Computed values

According to G0W0@r2SCAN (with r2SCAN's spin-orbit coupling added), Mg2Ge3O8 in C2/m has a calculated least direct gap by G0W0 with spin-orbit coupling of 6.62 eV and a calculated excess of the least direct gap over the band gap by G0W0 with spin-orbit coupling of 0.29 eV. According to G0W0@r2SCAN (with r2SCAN's spin-orbit coupling added), ordered ZnSe$_{0.75}$S$_{0.25}$ in R3m has a calculated least direct gap by G0W0 with spin-orbit coupling of 2.73 eV and a calculated excess of the least direct gap over the band gap by G0W0 with spin-orbit coupling of 0.00 eV. According to G0W0@r2SCAN (with r2SCAN's spin-orbit coupling added), scheelite-type KTcO$_4$ has a calculated least direct gap by G0W0 with spin-orbit coupling of 6.36 eV and a calculated excess of the least direct gap over the band gap by G0W0 with spin-orbit coupling of 0.00 eV. At the G0W0@r2SCAN (with r2SCAN's spin-orbit coupling added) level, CdSn3Ta2O9 in Cm shows a calculated least direct gap by G0W0 with spin-orbit coupling of 3.54 eV and a calculated excess of the least direct gap over the band gap by G0W0 with spin-orbit coupling of 0.03 eV. At the G0W0@r2SCAN (with r2SCAN's spin-orbit coupling added) level, Mg$_2$CdSe$_3$ in Cmc2$_1$ shows a calculated least direct gap by G0W0 with spin-orbit coupling of 3.50 eV and a calculated excess of the least direct gap over the band gap by G0W0 with spin-orbit coupling of 0.00 eV. According to G0W0@r2SCAN (with r2SCAN's spin-orbit coupling added), CdAsP in I2$_1$2$_1$2$_1$ has a calculated least direct gap by G0W0 with spin-orbit coupling of 1.80 eV and a calculated excess of the least direct gap over the band gap by G0W0 with spin-orbit coupling of 0.62 eV. According to G0W0@r2SCAN (with r2SCAN's spin-orbit coupling added), ordered Mg$_{0.5}$Zn$_{0.5}$S in P$\bar{4}$m2 has a calculated least direct gap by G0W0 with spin-orbit coupling of 4.51 eV and a calculated excess of the least direct gap over the band gap by G0W0 with spin-orbit coupling of 0.00 eV. At the G0W0@r2SCAN (with r2SCAN's spin-orbit coupling added) level, Nb$_2$As$_4$O$_{11}$ in P$\bar{1}$ shows a calculated least direct gap by G0W0 with spin-orbit coupling of 4.67 eV and a calculated excess of the least direct gap over the band gap by G0W0 with spin-orbit coupling of 0.00 eV. According to G0W0@r2SCAN (with r2SCAN's spin-orbit coupling added), wurtzite-derived ZnSiN$_2$ has a calculated least direct gap by G0W0 with spin-orbit coupling of 5.55 eV and a calculated excess of the least direct gap over the band gap by G0W0 with spin-orbit coupling of 0.32 eV. At the G0W0@r2SCAN (with r2SCAN's spin-orbit coupling added) level, ordered AlSb$_{0.75}$As$_{0.25}$ in P$\bar{4}$3m shows a calculated least direct gap by G0W0 with spin-orbit coupling of 1.64 eV and a calculated excess of the least direct gap over the band gap by G0W0 with spin-orbit coupling of 0.12 eV. According to G0W0@r2SCAN (with r2SCAN's spin-orbit coupling added), CuPt-ordered Ga2AsP in R3m has a calculated least direct gap by G0W0 with spin-orbit coupling of 2.02 eV and a calculated excess of the least direct gap over the band gap by G0W0 with spin-orbit coupling of 0.00 eV. At the G0W0@r2SCAN (with r2SCAN's spin-orbit coupling added) level, Ba$_2$ZnS$_3$ in Pnma shows a calculated least direct gap by G0W0 with spin-orbit coupling of 3.50 eV and a calculated excess of the least direct gap over the band gap by G0W0 with spin-orbit coupling of 0.00 eV.